{"formula": "wurtzite AlN", "sg": "P63mc", "case": "B on Al's site next to Li on Al's site, charge 0, spin 1, about C1 symmetry, nucleus: Al with 4 N at 1.87 to 1.91 Å, 4.73 Å from the atom with the most spin", "xc": "HSE06", "remark": "the isotropic part lacks core polarization", "²⁷Al principal hyperfine constant Aii (smallest in magnitude) [MHz]": -11.8, "intermediate-magnitude principal component of A(²⁷Al) [MHz]": -13.3, "largest-magnitude principal value of the ²⁷Al hyperfine tensor [MHz]": -13.6}